First-principles data

Formula & Case & Functional & Remark & Quadrupole coupling C_Q of ¹⁷O [MHz] & Field-gradient asymmetry η \\
\hline
InGaZnO₄ in the amorphous state & O atom (bonded to 2 Ga and 1 Zn; 3.86 Å from the defect) at an O vacancy (charge 0; the missing O was bonded to 1 Ga and 2 Zn; nearest metals Zn at 1.8 Å, Zn at 2.4 Å, Ga at 3.5 Å, Zn at 3.6 Å and Zn at 3.6 Å) & r²SCAN & such values missed their lab check; a learned potential made the glass; it may ionize in a larger cell; includes a lasting rearrangement of the glass & 5.24 & 0.75 \\